First-principles data

* reaction Ru(EtCp)2* + O* → Ru(cyclo[C(CH2CH2)CHCHCHCH])(EtCp)* + OH* on Ru(10-11): r²SCAN+rVV10//rev-vdW-DF2 (remark: the same calculation in rev-vdW-DF2 missed its lab check) activation barrier from the separately adsorbed reactants 1.57 eV
* reaction MoH2(EtCp)2* + H* → MoH2(EtCp)* + EtCpH* on Mo(110), EtCpH: 1-ethylcyclopentadiene: rev-vdW-DF2 (remark: this method missed its lab check; a much lower path may exist; only an estimate, as no saddle converged) activation barrier from the separately adsorbed reactants 2.47 eV